Computed values

monoclinic CuAl2S3Br in Cm; PBEsol; static permittivity 7.6